With DFT-PBEsol, we obtain for AlCr4Mo (F-43m) a near-Fermi-level density of states (DOS, window half-width ≈ 0.2 eV) of 0.623 states/eV per atom. With r2SCAN+SOC, we obtain for Ir6NbTi5 (Immm) an E_f of -0.92 eV/atom.